## cubic AuAl2 in Fm-3m, V_Au–Br complex, bromine absorbed from gaseous Br2 at a site bordered by 8 Al, counting the cost of creating the vacancy by moving one Au to its elemental phase
PBEsol on rescaled r2SCAN geometries results
remark: not checked against measurements
heat of solution without zero-point correction: 2.75 eV
solution energy including r2SCAN zero-point energy: 2.75 eV